Calculated properties

amorphous HfO2 with 6.7 OH per nm², reaction O-H* + InCp → O-In* + CpH (InCp = (cyclopentadienyl)indium) at a full inhibitor layer of (dimethylamino)trimethylsilane (bound by SiMe3(NMe2) + H* → SiC3H9* + C2H7N; 2.5 per nm²), 1.19 nm² cell | r²SCAN+rVV10 (remark: not checked against measurements; one patch of a glass that a learned potential made) | apparent activation energy relative to the separated reactants: 0.56 eV | barrier height measured from the adsorbed state: 1.23 eV | inhibitor-induced shift in transition-state energy (inhibited minus uninhibited surface, each at its best site): 0.66 eV | reaction energy to the adsorbed products, relative to the separated reactants: -0.38 eV | net reaction energy with reactants and products at infinite separation: 0.13 eV